Simulation summary

Calculations on the reaction O-H* + SiMe2(C2H4CF3)(NMe2) → O-SiMe2(C2H4CF3)* + HNMe2 (SiMe2(C2H4CF3)(NMe2) = (dimethylamino)dimethyl(3,3,3-trifluoropropyl)silane) on non-crystalline HfO₂ with 6.7 surface OH groups per square nanometer (in-plane cell area 1.19 nm²) with optB88-vdW//r2SCAN+rVV10 (remark: not checked against measurements; one patch of a glass that a learned potential made) yield a reaction energy between isolated reactants and isolated products of -1.40 eV.
Calculations on the reaction [C8H17O3P]H* + MoO2Cl2 → [C8H17O3P]MoOCl2(OH)* at a full inhibitor layer of octylphosphonic acid (bound by OctPO3H2 → PC8H18O3* + ½ H2; 5.0 per nm²), less one molecule per cell, on bare TiN(100) slab (in-plane cell area 1.78 nm², pressure of the gas 10 Pa) with transition-state theory on optB88-vdW//r2SCAN+rVV10 (remark: not checked against measurements; a higher saddle may lie on the way; from a constrained structure, not a true saddle; its electronic state is in doubt; the product can fall back, so it assumes a further step that takes 1 s; the top may be a constrained point on the way into the layer; with estimated vibrations) yield a lg(r_net / s⁻¹) per site, competing pathways excluded, T = 250 °C of -1.1, a lg(r_net / s⁻¹) per site, competing pathways excluded, T = 400 °C of -3.6 and a lg(r_net / s⁻¹) per site, competing pathways excluded, T = 550 °C of -5.5.